Computed values

| crystal | case | functional | remark | ⁷¹Ga quadrupolar coupling constant C_Q [MHz] |
|---|---|---|---|---|
| amorphous phase of In-Ga-Zn-O with 1:4:1 cation stoichiometry | Ga atom (bonded to 4 O; to 5 O without the defect; 2.47 Å from the defect) at an O vacancy holding one H (charge +1; as H on metal; the missing O was bonded to 1 In and 3 Ga; nearest metals Ga at 1.9 Å, Ga at 2.1 Å, Ga at 2.5 Å, In at 2.5 Å and Ga at 3.2 Å) | LAK on r²SCAN geometries | such values missed their lab check; a learned potential made the glass | 17.3 |
| glassy Ga2O3 | Ga atom (bonded to 4 O; to 5 O without the defect; 1.84 Å from the defect) at an O vacancy (charge 0; the missing O was bonded to 3 Ga; nearest metals Ga at 1.6 Å, Ga at 1.8 Å, Ga at 2.1 Å, Ga at 3.1 Å and Ga at 3.3 Å) | LAK on r²SCAN geometries | such values missed their lab check; a learned potential made the glass | -4.9 |
| amorphous ternary oxide containing gallium and zinc in a mole ratio of 1 to 1 | Ga atom (bonded to 4 O; 3.65 Å from the defect) at an O vacancy holding one H (charge +1; as H on metal; the missing O was bonded to 2 Ga and 1 Zn; nearest metals Ga at 1.8 Å, Zn at 2.0 Å, Ga at 3.1 Å, Ga at 3.5 Å and Zn at 3.6 Å) | LAK on r²SCAN geometries | such values missed their lab check; a learned potential made the glass | -9.2 |
| amorphous Ga-Zn oxide (Ga:Zn = 2:1) | Ga atom (bonded to 4 O; 2.51 Å from the defect) at interstitial H (charge -1; as a hydroxyl; nearest metals Ga at 2.5 Å, Zn at 2.5 Å, Ga at 2.5 Å, Ga at 2.7 Å and Ga at 2.8 Å) | LAK on r²SCAN geometries | such values missed their lab check; a learned potential made the glass; metals trap two of the electrons | -9.4 |
| amorphous In-Ga oxide (In:Ga = 1:2) | Ga atom (bonded to 5 O; 2.35 Å from the defect) at interstitial H (charge +1; as a hydroxyl; nearest metals Ga at 2.3 Å, Ga at 2.4 Å, In at 2.8 Å, Ga at 3.0 Å and Ga at 3.0 Å) | LAK on r²SCAN geometries | such values missed their lab check; a learned potential made the glass | 24.5 |
| amorphous ternary oxide containing gallium and zinc in a mole ratio of 5 to 1 | Ga atom (bonded to 4 O; 3.59 Å from the defect) at interstitial H (charge -1; as H on metal; nearest metals Ga at 1.6 Å, Ga at 2.3 Å, Ga at 2.6 Å, Ga at 3.0 Å and Ga at 3.2 Å) | HSE06 on r²SCAN geometries | such values missed their lab check; a learned potential made the glass; usually not the lowest form at this charge | -35.2 |
| amorphous ternary oxide containing indium and gallium in a mole ratio of 1 to 5 | Ga atom (bonded to 4 O; to 5 O without the defect; 3.67 Å from the defect) at an O vacancy (charge 0; the missing O was bonded to 3 Ga; nearest metals Ga at 1.5 Å, Ga at 1.8 Å, Ga at 2.4 Å, Ga at 2.9 Å and In at 3.6 Å) | LAK on r²SCAN geometries | such values missed their lab check; a learned potential made the glass | 29.3 |